Calculations on Ca substituting for Al at the (10-14) twin boundary in corundum Al2O3 (charge -1, one solute atom per 0.67 nm²) with HSE06 hybrid DFT (remark: not checked against measurements; no finite-size charge correction; the two grains differ in potential) yield a lowest segregation energy, referenced to a substitutional site in bulk Al2O3 (negative values favour segregation) of -1.96 eV.